First-principles data

formula  theory  remark  electronic energy of reaction [eV]  Gibbs free energy of reaction at 200 °C and 1 bar partial pressure of each gas [eV]  Gibbs free energy of reaction at 300 °C and 1 bar partial pressure of each gas [eV]  Gibbs free energy of reaction at 400 °C and 1 bar partial pressure of each gas [eV]
reaction Ru(EtCp)2(g) + 2 CH3OH(g) + 15 O2(g) → Ru(s) + 16 CO2(g) + 13 H2(g)  optB88-vdW//rev-vdW-DF2  this method missed its lab check, putting depositions too far uphill  -58.01  -65.80  -67.01  -68.27
overall ALD reaction Mo(CH$_{2}$CHCHCH$_{2}$)$_{3}$(g) + 3 CH$_{3}$CH(CH$_{3}$)OH(g) → Mo(s) + 3 CH$_{3}$C(CH$_{3}$)O(g) + 6 C$_{2}$H$_{4}$(g)  optB88-vdW//rev-vdW-DF2  this method missed its lab check, putting depositions too far uphill  2.19  -2.66  -3.56  -4.46